Ga3NP2 (Imm2, No. 44) / mBEEF (remark: doubtful: it includes the strain energy of another functional's geometry) / formation energy per atom: -0.4 eV atom⁻¹